Relaxed structures from a DFT study of O on Ge's site at the I3 (T2) stacking fault on (0001) in Ge (P63/mmc)

They can include metastable forms, forms that only their symmetry keeps from distorting, and reference structures, such as a clean host or a free molecule. Many lattices were held, and may come from another functional. Learned potentials proposed many of the starting structures, and made any amorphous part.

A periodic cell with the fault and a point defect at one site (191 Ge and 1 O atoms), relaxed in r2SCAN:
192
Lattice="11.9986 -6.9274 0 0 13.8548 0 0 0 26.3789" pbc="T T T"
Ge 6 -3.464 0.032
Ge 10.001 -3.464 0.028
Ge 0.003 0 0.028
Ge 4.003 -0.001 0.027
Ge 8 0 0.032
Ge 2.002 3.464 0.028
Ge 6.004 3.459 0.031
Ge 10.002 3.463 0.022
Ge 0.002 6.929 0.027
Ge 4.002 6.927 0.022
Ge 8 6.926 0.027
Ge 2.006 10.391 0.032
Ge 11.989 -6.922 2.501
Ge 5.984 -3.451 2.508
Ge 9.988 -3.456 2.499
Ge 3.988 0.008 2.5
Ge 7.981 0.009 2.508
Ge 11.987 0.013 2.5
Ge 1.991 3.472 2.501
Ge 5.991 3.462 2.508
Ge 9.989 3.471 2.494
Ge 3.989 6.935 2.494
Ge 7.984 6.933 2.5
Ge 1.997 10.402 2.508
Ge 7.987 -2.302 3.333
Ge 11.986 -2.298 3.325
Ge 1.989 1.161 3.332
Ge 9.981 1.166 3.33
Ge 3.991 4.627 3.329
Ge 7.988 4.622 3.331
Ge 11.987 4.622 3.33
Ge 1.991 8.09 3.331
Ge 5.982 8.092 3.331
Ge 9.984 8.087 3.326
Ge 3.987 -2.288 3.36
Ge 5.975 1.155 3.36
Ge 3.975 -2.266 5.846
Ge 7.976 -2.296 5.806
Ge 11.975 -2.287 5.794
Ge 1.972 1.17 5.806
Ge 5.949 1.154 5.846
Ge 9.966 1.176 5.802
Ge 3.985 4.627 5.8
Ge 7.98 4.625 5.803
Ge 11.984 4.627 5.802
Ge 1.984 8.095 5.803
Ge 5.963 8.099 5.802
Ge 9.968 8.091 5.796
Ge 11.972 -6.913 6.622
Ge 9.98 -3.451 6.622
Ge 5.975 -3.446 6.645
Ge 7.972 0.013 6.645
Ge 11.971 0.028 6.617
Ge 1.975 3.482 6.618
Ge 5.982 3.472 6.643
Ge 9.985 3.484 6.645
Ge 3.975 6.93 6.645
Ge 7.962 6.938 6.618
Ge 1.985 10.403 6.643
Ge 3.932 0.04 6.748
Ge 9.978 -3.451 9.092
Ge 5.967 -3.432 9.12
Ge 7.957 0.013 9.12
Ge 11.954 0.059 9.083
Ge 1.958 3.539 9.084
Ge 5.971 3.464 9.116
Ge 9.98 3.496 9.125
Ge 3.963 6.928 9.124
Ge 7.926 6.937 9.085
Ge 11.914 6.928 9.09
Ge 1.986 10.415 9.116
Ge 3.867 0.077 9.28
Ge 7.986 -2.301 9.93
Ge 11.96 -2.239 9.893
Ge 9.957 1.187 9.937
Ge 7.966 4.633 9.932
Ge 1.97 8.101 9.932
Ge 5.949 8.102 9.938
Ge 9.918 8.08 9.894
Ge 3.971 -2.28 9.974
Ge 5.96 1.163 9.973
Ge 1.757 1.298 10.037
Ge 3.975 4.611 9.962
Ge 11.992 4.641 9.963
O 1.374 1.553 11.835
Ge 0.015 4.666 12.333
Ge 9.968 8.042 12.334
Ge 4.017 -2.3 12.421
Ge 8.034 -2.33 12.376
Ge 5.999 1.132 12.42
Ge 10.031 1.192 12.388
Ge 3.95 4.416 12.412
Ge 8.01 4.602 12.382
Ge 5.979 8.035 12.389
Ge 2.017 8.076 12.382
Ge 0.148 11.684 12.414
Ge 0.046 2.286 12.91
Ge 6.054 -1.187 13.206
Ge 10.025 -1.142 13.21
Ge 2.186 -0.885 13.242
Ge 3.856 2.009 13.24
Ge 8.007 2.304 13.229
Ge 2.036 5.748 13.195
Ge 5.966 5.684 13.208
Ge 10.036 5.751 13.195
Ge 4.006 9.232 13.231
Ge 8.004 9.211 13.208
Ge 0.059 9.305 13.211
Ge 0.136 2.23 15.502
Ge 8.048 -4.644 15.678
Ge 2.065 -1.181 15.689
Ge 6.047 -1.183 15.684
Ge 10.045 -1.185 15.68
Ge 4.053 2.263 15.687
Ge 8.036 2.287 15.696
Ge 6.024 5.737 15.68
Ge 2.025 5.756 15.669
Ge 10.025 5.757 15.669
Ge 0.043 9.229 15.682
Ge 4.037 9.214 15.697
Ge 10.092 -5.775 16.439
Ge 0.047 4.538 16.44
Ge 4.052 -2.332 16.53
Ge 8.042 -2.335 16.51
Ge 6.045 1.12 16.529
Ge 10.044 1.131 16.508
Ge 4.018 4.589 16.5
Ge 8.032 4.598 16.514
Ge 2.034 8.062 16.516
Ge 6.042 8.053 16.506
Ge 0.033 11.542 16.5
Ge 2.064 1.116 16.552
Ge 10.051 -5.781 18.917
Ge 0.032 4.575 18.917
Ge 4.034 -2.326 18.979
Ge 8.034 -2.33 18.963
Ge 2.019 1.142 18.993
Ge 6.03 1.131 18.977
Ge 10.03 1.136 18.961
Ge 4.022 4.593 18.957
Ge 8.028 4.602 18.965
Ge 2.027 8.062 18.966
Ge 6.03 8.062 18.96
Ge 0.032 11.537 18.957
Ge 6.033 -3.483 19.796
Ge 10.035 -3.485 19.781
Ge 4.024 -0.015 19.804
Ge 8.032 -0.021 19.796
Ge 6.026 3.448 19.79
Ge 10.031 3.448 19.788
Ge 2.024 3.451 19.801
Ge 0.028 6.891 19.768
Ge 4.029 6.907 19.788
Ge 8.044 6.921 19.767
Ge 2.026 10.375 19.791
Ge 0.023 13.839 19.801
Ge 6.02 -3.475 22.27
Ge 10.02 -3.476 22.262
Ge 4.018 -0.01 22.276
Ge 8.019 -0.013 22.27
Ge 2.016 3.457 22.274
Ge 6.017 3.454 22.266
Ge 10.018 3.452 22.265
Ge 0.018 6.908 22.252
Ge 4.019 6.917 22.266
Ge 8.025 6.922 22.251
Ge 2.017 10.381 22.267
Ge 0.014 13.844 22.274
Ge 10.014 -5.781 23.103
Ge 8.018 -2.321 23.102
Ge 2.014 1.145 23.102
Ge 6.017 1.145 23.101
Ge 10.019 1.141 23.095
Ge 0.014 4.608 23.103
Ge 4.016 4.609 23.103
Ge 8.015 4.612 23.093
Ge 2.013 8.07 23.093
Ge 6.02 8.07 23.095
Ge 0.016 11.535 23.103
Ge 4.016 11.533 23.101
Ge 10 -5.774 25.576
Ge 4.004 -2.311 25.574
Ge 8.002 -2.311 25.577
Ge 2.002 1.153 25.575
Ge 6.003 1.152 25.574
Ge 10.002 1.152 25.571
Ge 0.002 4.618 25.576
Ge 4.005 4.614 25.576
Ge 8.001 4.617 25.569
Ge 2.002 8.081 25.57
Ge 6.004 8.08 25.571
Ge 0.006 11.543 25.576

A periodic cell with the fault and a point defect at one site (191 Ge and 1 O atoms), relaxed in r2SCAN:
192
Lattice="11.9986 -6.9274 0 0 13.8548 0 0 0 26.3789" pbc="T T T"
Ge 6.003 -3.461 0.018
Ge 10.003 -3.46 0.025
Ge 0.003 0.001 0.02
Ge 4.003 0.001 0.019
Ge 8.003 0.001 0.022
Ge 2.003 3.465 0.019
Ge 6.004 3.466 0.024
Ge 10.006 3.464 0.021
Ge 0.005 6.928 0.018
Ge 4.003 6.929 0.022
Ge 8.003 6.932 0.021
Ge 2.006 10.392 0.025
Ge 6.013 -3.455 2.492
Ge 10.016 -3.457 2.499
Ge 0.015 0.008 2.492
Ge 4.012 0.006 2.491
Ge 8.015 0.007 2.493
Ge 2.012 3.47 2.491
Ge 6.014 3.471 2.496
Ge 10.021 3.473 2.493
Ge 0.016 6.934 2.492
Ge 4.014 6.937 2.493
Ge 8.019 6.941 2.493
Ge 2.015 10.401 2.499
Ge 10.022 -5.765 3.34
Ge 4.015 -2.3 3.332
Ge 8.015 -2.303 3.325
Ge 2.014 1.162 3.324
Ge 6.012 1.158 3.321
Ge 10.016 1.163 3.323
Ge 0.016 4.626 3.332
Ge 4.01 4.627 3.321
Ge 8.021 4.63 3.313
Ge 2.014 8.091 3.326
Ge 6.016 8.091 3.323
Ge 0.019 11.56 3.34
Ge 10.037 -5.761 5.82
Ge 4.02 -2.292 5.808
Ge 8.021 -2.296 5.797
Ge 2.022 1.166 5.796
Ge 6.019 1.162 5.791
Ge 10.028 1.168 5.794
Ge 0.026 4.626 5.808
Ge 4.017 4.63 5.791
Ge 8.038 4.64 5.779
Ge 2.023 8.093 5.797
Ge 6.026 8.1 5.795
Ge 0.03 11.571 5.82
Ge 6.022 -3.446 6.634
Ge 10.02 -3.448 6.639
Ge 4.015 0.022 6.644
Ge 8.026 0.017 6.62
Ge 2.027 3.465 6.644
Ge 6.038 3.485 6.577
Ge 10.03 3.479 6.628
Ge 0.027 6.937 6.634
Ge 4.028 6.941 6.62
Ge 8.029 6.945 6.628
Ge 2.025 10.4 6.64
Ge 0.046 0.026 6.689
Ge 6.052 3.493 9.032
Ge 6.026 -3.436 9.108
Ge 10.03 -3.44 9.116
Ge 4.017 0.035 9.125
Ge 8.042 0.018 9.092
Ge 2.039 3.46 9.125
Ge 10.039 3.488 9.101
Ge 0.038 6.936 9.108
Ge 8.041 6.949 9.101
Ge 4.037 6.954 9.093
Ge 2.036 10.405 9.116
Ge 0.084 0.048 9.194
Ge 10.041 -5.748 9.947
Ge 4.027 -2.281 9.943
Ge 8.025 -2.281 9.939
Ge 6.041 1.197 9.866
Ge 10.038 1.174 9.927
Ge 0.039 4.627 9.943
Ge 4.057 4.632 9.866
Ge 8.038 4.64 9.919
Ge 2.037 8.089 9.939
Ge 6.037 8.105 9.927
Ge 0.043 11.568 9.947
Ge 2.098 1.211 10.122
Ge 5.99 1.438 12.296
Ge 4.24 4.468 12.297
Ge 10.02 -5.737 12.394
Ge 4.005 -2.28 12.395
Ge 7.959 -2.197 12.389
Ge 10.029 1.165 12.377
Ge 0.029 4.607 12.395
Ge 8.077 4.663 12.372
Ge 2.077 7.991 12.39
Ge 6.024 8.102 12.377
Ge 0.042 11.545 12.395
O 4.645 2.681 12.626
Ge 2.156 1.244 12.657
Ge 7.998 -4.55 13.212
Ge 10.022 -1.14 13.214
Ge 5.925 -0.97 13.199
Ge 8.059 2.372 13.217
Ge 2.122 5.615 13.2
Ge 6.084 5.792 13.217
Ge 10.053 5.803 13.223
Ge 0.06 9.201 13.212
Ge 4.024 9.249 13.214
Ge 2.02 -1.133 13.26
Ge 0.029 2.315 13.26
Ge 3.816 2.203 15.396
Ge 11.955 -4.632 15.727
Ge 9.982 -1.171 15.689
Ge 5.975 -1.141 15.672
Ge 7.946 2.302 15.684
Ge 11.966 2.278 15.685
Ge 1.999 5.744 15.673
Ge 5.967 5.729 15.684
Ge 9.985 5.764 15.698
Ge 3.977 9.229 15.689
Ge 7.956 9.223 15.685
Ge 1.966 12.669 15.727
Ge 5.872 1.182 16.417
Ge 3.96 4.493 16.417
Ge 7.968 -2.319 16.498
Ge 11.987 -2.316 16.518
Ge 9.951 1.137 16.508
Ge 7.98 4.607 16.514
Ge 11.97 4.581 16.523
Ge 5.961 8.049 16.508
Ge 1.976 8.06 16.499
Ge 9.953 8.075 16.523
Ge 3.988 11.538 16.518
Ge 1.957 1.129 16.553
Ge 5.947 1.162 18.902
Ge 3.98 4.568 18.902
Ge 7.975 -2.318 18.953
Ge 11.983 -2.314 18.967
Ge 1.963 1.133 18.996
Ge 9.971 1.143 18.96
Ge 7.982 4.608 18.966
Ge 11.975 4.596 18.973
Ge 1.98 8.065 18.953
Ge 5.976 8.063 18.96
Ge 9.968 8.072 18.973
Ge 3.988 11.534 18.967
Ge 9.98 -3.467 19.786
Ge 3.982 -0.008 19.787
Ge 7.955 -0.001 19.755
Ge 11.977 -0.006 19.79
Ge 9.977 3.448 19.797
Ge 1.985 3.452 19.787
Ge 5.977 3.45 19.776
Ge 3.977 6.889 19.756
Ge 7.975 6.915 19.797
Ge 11.964 6.907 19.803
Ge 1.988 10.376 19.787
Ge 5.983 10.374 19.79
Ge 7.978 -0.003 22.242
Ge 3.987 6.909 22.243
Ge 9.989 -3.466 22.261
Ge 3.992 -0.005 22.264
Ge 11.987 -0.002 22.264
Ge 1.992 3.459 22.264
Ge 5.988 3.457 22.256
Ge 9.988 3.456 22.269
Ge 7.988 6.922 22.269
Ge 11.982 6.917 22.274
Ge 1.993 10.383 22.262
Ge 5.992 10.381 22.264
Ge 7.989 -2.311 23.09
Ge 11.989 -2.312 23.093
Ge 1.988 1.147 23.092
Ge 9.981 1.145 23.09
Ge 5.989 1.151 23.096
Ge 3.992 4.61 23.096
Ge 7.988 4.611 23.097
Ge 11.991 4.607 23.099
Ge 1.994 8.073 23.09
Ge 5.983 8.071 23.09
Ge 9.985 8.081 23.099
Ge 3.993 11.539 23.093
Ge 10 -5.769 25.569
Ge 4.001 -2.309 25.566
Ge 8.001 -2.307 25.565
Ge 2.001 1.154 25.566
Ge 6.001 1.156 25.569
Ge 9.998 1.153 25.565
Ge 0.001 4.618 25.566
Ge 4.002 4.618 25.569
Ge 8.002 4.619 25.571
Ge 2.003 8.081 25.565
Ge 5.998 8.081 25.565
Ge 0.004 11.544 25.57

A periodic cell with the fault and a point defect at one site (191 Ge and 1 O atoms), relaxed in r2SCAN:
192
Lattice="11.9986 -6.9274 0 0 13.8548 0 0 0 26.3789" pbc="T T T"
Ge 6.001 -3.462 0.017
Ge 9.999 -3.466 0.026
Ge 0.002 0.001 0.022
Ge 4.002 0.001 0.023
Ge 8.004 0 0.023
Ge 2.002 3.465 0.023
Ge 6.003 3.465 0.024
Ge 10.003 3.466 0.028
Ge 0.003 6.928 0.017
Ge 4.002 6.931 0.023
Ge 8.003 6.93 0.028
Ge 1.998 10.393 0.027
Ge 6.015 -3.455 2.489
Ge 10.013 -3.464 2.503
Ge 0.016 0.009 2.496
Ge 4.015 0.006 2.496
Ge 8.02 0.007 2.496
Ge 2.013 3.473 2.496
Ge 6.016 3.472 2.495
Ge 10.02 3.477 2.505
Ge 0.016 6.936 2.49
Ge 4.017 6.941 2.496
Ge 8.022 6.938 2.505
Ge 2.007 10.402 2.503
Ge 4.014 -2.305 3.324
Ge 8.013 -2.304 3.326
Ge 2.014 1.162 3.328
Ge 6.017 1.161 3.321
Ge 10.02 1.166 3.326
Ge 0.012 4.628 3.324
Ge 4.015 4.63 3.321
Ge 8.015 4.627 3.329
Ge 2.012 8.091 3.326
Ge 6.02 8.094 3.326
Ge 10.026 -5.771 3.355
Ge 0.016 11.568 3.355
Ge 10.052 -5.772 5.842
Ge 4.018 -2.3 5.797
Ge 8.022 -2.301 5.799
Ge 2.031 1.172 5.801
Ge 6.034 1.165 5.791
Ge 10.038 1.173 5.798
Ge 0.019 4.628 5.797
Ge 4.027 4.641 5.791
Ge 8.026 4.633 5.802
Ge 2.019 8.096 5.799
Ge 6.036 8.105 5.798
Ge 0.028 11.59 5.842
Ge 10.022 -3.454 6.638
Ge 6.019 -3.442 6.641
Ge 4.032 0.015 6.615
Ge 8.041 0.012 6.613
Ge 2.03 3.483 6.614
Ge 6.024 3.477 6.617
Ge 10.029 3.483 6.641
Ge 0.03 6.932 6.641
Ge 8.031 6.942 6.641
Ge 4.032 6.956 6.613
Ge 2.02 10.404 6.638
Ge 0.073 0.041 6.743
Ge 10.033 -3.462 9.112
Ge 6.024 -3.43 9.121
Ge 4.091 0.002 9.082
Ge 8.078 0.011 9.08
Ge 2.048 3.541 9.081
Ge 6.026 3.477 9.087
Ge 10.037 3.496 9.117
Ge 0.042 6.93 9.121
Ge 8.047 6.942 9.117
Ge 4.05 6.988 9.08
Ge 2.02 10.417 9.112
Ge 0.139 0.079 9.274
Ge 8.035 -2.293 9.929
Ge 6.084 1.154 9.889
Ge 10.052 1.175 9.934
Ge 8.016 4.627 9.926
Ge 4.043 4.689 9.889
Ge 2.033 8.102 9.929
Ge 6.045 8.115 9.934
Ge 10.043 -5.763 9.969
Ge 4.01 -2.284 9.956
Ge 2.247 1.297 10.03
Ge 0.028 4.613 9.956
Ge 0.032 11.577 9.969
O 2.635 1.527 11.832
Ge 6.032 1.118 12.329
Ge 3.987 4.663 12.329
Ge 7.993 -2.323 12.379
Ge 3.86 -2.165 12.407
Ge 10.019 1.108 12.386
Ge 0.057 4.422 12.407
Ge 7.966 4.597 12.372
Ge 11.982 4.629 12.415
Ge 1.986 8.081 12.379
Ge 5.971 8.12 12.386
Ge 10.002 8.059 12.415
Ge 3.956 2.283 12.906
Ge 5.967 -1.174 13.192
Ge 10.038 -1.245 13.206
Ge 1.818 -0.886 13.238
Ge 0.145 2.013 13.237
Ge 7.996 2.281 13.204
Ge 11.993 2.303 13.224
Ge 9.945 5.74 13.202
Ge 1.969 5.751 13.191
Ge 5.976 5.782 13.204
Ge 7.994 9.232 13.224
Ge 3.943 9.313 13.206
Ge 3.871 2.234 15.497
Ge 11.951 -4.663 15.685
Ge 5.978 -1.167 15.666
Ge 9.978 -1.189 15.677
Ge 7.955 2.285 15.675
Ge 11.966 2.288 15.691
Ge 5.958 5.745 15.675
Ge 9.955 5.746 15.68
Ge 1.979 5.759 15.666
Ge 3.961 9.234 15.678
Ge 7.966 9.217 15.691
Ge 1.939 12.679 15.686
Ge 5.913 1.155 16.436
Ge 3.959 4.541 16.436
Ge 7.973 -2.327 16.51
Ge 11.986 -2.335 16.495
Ge 1.944 1.121 16.548
Ge 9.962 1.128 16.502
Ge 7.961 4.595 16.506
Ge 11.952 4.598 16.524
Ge 1.972 8.066 16.51
Ge 5.96 8.061 16.502
Ge 9.959 8.05 16.523
Ge 3.972 11.546 16.496
Ge 5.951 1.149 18.914
Ge 3.971 4.579 18.914
Ge 7.973 -2.323 18.961
Ge 11.98 -2.331 18.953
Ge 1.984 1.145 18.989
Ge 9.971 1.137 18.956
Ge 7.967 4.599 18.959
Ge 11.967 4.604 18.973
Ge 1.975 8.065 18.961
Ge 5.971 8.066 18.956
Ge 9.971 8.061 18.972
Ge 3.971 11.54 18.953
Ge 9.977 -3.477 19.785
Ge 3.982 -0.012 19.797
Ge 7.959 -0.004 19.763
Ge 11.974 -0.018 19.783
Ge 5.968 3.445 19.778
Ge 9.969 3.448 19.791
Ge 1.981 3.454 19.798
Ge 3.976 6.894 19.764
Ge 7.971 6.909 19.791
Ge 11.978 6.915 19.798
Ge 1.978 10.379 19.785
Ge 5.972 10.378 19.783
Ge 7.978 -0.003 22.248
Ge 3.986 6.911 22.248
Ge 9.987 -3.47 22.261
Ge 3.991 -0.007 22.27
Ge 11.984 -0.008 22.261
Ge 1.989 3.46 22.27
Ge 5.983 3.454 22.258
Ge 9.982 3.456 22.266
Ge 7.984 6.918 22.265
Ge 11.985 6.92 22.27
Ge 1.988 10.384 22.261
Ge 5.985 10.382 22.261
Ge 7.986 -2.313 23.088
Ge 11.985 -2.316 23.098
Ge 1.988 1.148 23.097
Ge 5.987 1.149 23.099
Ge 9.982 1.146 23.091
Ge 3.989 4.611 23.1
Ge 7.983 4.609 23.098
Ge 11.985 4.609 23.096
Ge 1.99 8.073 23.088
Ge 5.983 8.072 23.091
Ge 9.984 8.075 23.096
Ge 3.987 11.537 23.098
Ge 8 -2.308 25.565
Ge 11.997 -2.311 25.571
Ge 2 1.155 25.57
Ge 6.002 1.155 25.572
Ge 9.998 1.155 25.567
Ge 4.001 4.62 25.573
Ge 8 4.618 25.573
Ge 2.001 8.082 25.565
Ge 6 8.081 25.567
Ge 9.998 8.081 25.569
Ge -0.001 11.545 25.569
Ge 3.997 11.545 25.571

A periodic cell with the fault and a point defect at one site (191 Ge and 1 O atoms), relaxed in r2SCAN:
192
Lattice="11.9986 -6.9274 0 0 13.8548 0 0 0 26.3789" pbc="T T T"
Ge 6.018 -3.453 0.026
Ge 10.014 -3.463 0.039
Ge 0.017 0.011 0.029
Ge 4.023 0.008 0.013
Ge 8.022 0.008 0.025
Ge 2.018 3.482 0.013
Ge 6.017 3.475 0.019
Ge 10.022 3.48 0.044
Ge 0.017 6.94 0.026
Ge 4.018 6.944 0.025
Ge 8.024 6.941 0.045
Ge 2.007 10.405 0.038
Ge 10.023 -3.47 2.519
Ge 6.031 -3.45 2.499
Ge 0.038 0.022 2.503
Ge 4.044 0.008 2.48
Ge 8.039 0.013 2.497
Ge 2.028 3.499 2.48
Ge 6.028 3.481 2.489
Ge 10.04 3.496 2.526
Ge 0.027 6.948 2.499
Ge 8.048 6.948 2.527
Ge 4.031 6.956 2.497
Ge 2.007 10.415 2.518
Ge 4.023 -2.302 3.319
Ge 8.029 -2.297 3.34
Ge 2.051 1.184 3.279
Ge 6.038 1.169 3.313
Ge 10.031 1.179 3.336
Ge 0.017 4.636 3.319
Ge 4.031 4.645 3.314
Ge 8.022 4.632 3.337
Ge 2.025 8.102 3.339
Ge 6.036 8.098 3.336
Ge 10.059 -5.773 3.405
Ge 0.029 11.597 3.4
Ge 2.14 1.235 5.729
Ge 4.023 -2.305 5.787
Ge 8.034 -2.294 5.815
Ge 6.068 1.173 5.781
Ge 10.047 1.19 5.808
Ge 0.014 4.637 5.787
Ge 8.031 4.638 5.808
Ge 4.05 4.669 5.781
Ge 2.03 8.104 5.814
Ge 6.054 8.106 5.809
Ge 10.091 -5.774 5.914
Ge 0.045 11.622 5.907
Ge 6.027 -3.443 6.634
Ge 4.083 0.006 6.588
Ge 8.055 0.019 6.63
Ge 2.046 3.533 6.586
Ge 6.027 3.479 6.622
Ge 0.032 6.941 6.633
Ge 4.044 6.966 6.63
Ge 10.03 -3.451 6.668
Ge 0.24 0.13 6.741
Ge 10.026 3.498 6.665
Ge 8.042 6.935 6.667
Ge 2.027 10.412 6.667
O 0.668 0.329 8.536
Ge 4.029 -0.035 9.047
Ge 1.976 3.5 9.045
Ge 10.037 -3.652 9.135
Ge 8.014 -0.049 9.098
Ge 11.973 -0.009 9.104
Ge 5.954 3.439 9.093
Ge 9.964 3.478 9.132
Ge 7.991 6.896 9.134
Ge 3.961 6.963 9.098
Ge 5.977 10.374 9.104
Ge 1.857 10.522 9.133
Ge 1.953 1.121 9.622
Ge 8.02 -2.397 9.928
Ge 11.958 -2.339 9.919
Ge 5.995 1.12 9.919
Ge 9.982 1.147 9.94
Ge 3.962 4.627 9.917
Ge 7.931 4.582 9.931
Ge 11.806 4.89 9.934
Ge 10.136 7.778 9.936
Ge 1.934 8.147 9.927
Ge 5.98 8.071 9.94
Ge 3.953 11.529 9.919
Ge 1.863 1.077 12.187
Ge 7.969 -2.34 12.375
Ge 11.97 -2.338 12.37
Ge 5.955 1.132 12.366
Ge 9.952 1.13 12.386
Ge 3.955 4.593 12.365
Ge 7.968 4.602 12.384
Ge 11.929 4.599 12.37
Ge 9.942 8.037 12.369
Ge 1.956 8.075 12.374
Ge 5.953 8.056 12.387
Ge 3.959 11.537 12.37
Ge 3.887 2.246 13.094
Ge 11.944 -4.66 13.174
Ge 5.963 -1.176 13.197
Ge 9.967 -1.186 13.204
Ge 7.949 2.294 13.209
Ge 11.948 2.286 13.204
Ge 5.959 5.739 13.208
Ge 1.961 5.756 13.196
Ge 3.955 9.227 13.204
Ge 7.951 9.208 13.206
Ge 1.936 12.677 13.175
Ge 9.956 5.752 13.257
Ge 3.944 2.279 15.609
Ge 11.976 -4.641 15.659
Ge 5.976 -1.169 15.675
Ge 9.975 -1.17 15.681
Ge 7.966 2.293 15.685
Ge 11.968 2.3 15.683
Ge 1.973 5.764 15.675
Ge 5.966 5.756 15.684
Ge 9.963 5.755 15.716
Ge 3.972 9.227 15.681
Ge 7.972 9.219 15.684
Ge 1.967 12.696 15.66
Ge 7.975 -2.323 16.509
Ge 11.977 -2.329 16.497
Ge 1.971 1.141 16.505
Ge 5.954 1.147 16.484
Ge 9.971 1.141 16.511
Ge 3.967 4.587 16.484
Ge 7.964 4.601 16.523
Ge 11.977 4.608 16.513
Ge 1.973 8.072 16.508
Ge 5.971 8.068 16.511
Ge 9.977 8.073 16.513
Ge 3.969 11.54 16.498
Ge 5.972 1.151 18.948
Ge 3.98 4.6 18.948
Ge 7.983 -2.316 18.963
Ge 11.983 -2.319 18.956
Ge 1.984 1.148 18.961
Ge 9.981 1.148 18.964
Ge 7.978 4.609 18.972
Ge 11.987 4.611 18.966
Ge 1.983 8.076 18.963
Ge 5.983 8.073 18.964
Ge 9.985 8.08 18.966
Ge 3.982 11.541 18.956
Ge 9.986 -3.467 19.793
Ge 3.983 -0.006 19.791
Ge 7.978 -0.003 19.782
Ge 11.984 -0.008 19.789
Ge 1.984 3.457 19.791
Ge 5.981 3.456 19.794
Ge 9.986 3.459 19.792
Ge 3.984 6.914 19.782
Ge 7.987 6.922 19.792
Ge 11.985 6.922 19.79
Ge 1.988 10.385 19.793
Ge 5.983 10.386 19.789
Ge 6 -3.462 22.267
Ge 9.999 -3.46 22.268
Ge 0.002 0.004 22.266
Ge 4 0.001 22.268
Ge 7.999 0.004 22.262
Ge 1.999 3.467 22.268
Ge 6 3.466 22.27
Ge 10.001 3.468 22.268
Ge 0 6.93 22.267
Ge 4.001 6.928 22.262
Ge 8.002 6.93 22.268
Ge 2.001 10.393 22.268
Ge 10.002 -5.77 23.1
Ge 4 -2.309 23.102
Ge 8 -2.305 23.099
Ge 11.997 -2.306 23.102
Ge 2.001 1.158 23.1
Ge 6.002 1.157 23.097
Ge 9.999 1.16 23.1
Ge 4.001 4.623 23.097
Ge 8.003 4.623 23.105
Ge 2.002 8.084 23.099
Ge 6.002 8.083 23.101
Ge 0.002 11.55 23.1
Ge 10.015 -5.766 25.573
Ge 4.011 -2.305 25.576
Ge 8.017 -2.302 25.575
Ge 2.016 1.165 25.574
Ge 6.021 1.163 25.568
Ge 10.016 1.17 25.577
Ge 0.008 4.628 25.576
Ge 4.017 4.634 25.568
Ge 8.019 4.631 25.583
Ge 2.014 8.095 25.574
Ge 6.02 8.091 25.577
Ge 0.013 11.558 25.573
